Computed values

At the DFT (r2SCAN) level, bcc-Mo(211) + 1 Si adatom/cell (cell cross-section parallel to the surface: 146 Å²) (remark: not checked against measurements) shows a share of surface-reflected electrons that conserve k∥ of 0.66 and an interband reflection probability of electrons of 0.29.

According to DFT (r2SCAN), hcp Ru (10-10) facet carrying one H adatom per cell (termination whose next layer down is at a depth of 0.78 Å, surface supercell area 92 Å²) (remark: not checked against measurements) has a share of surface-reflected electrons that conserve k∥ of 0.87 and an interband reflection probability of electrons of 0.52.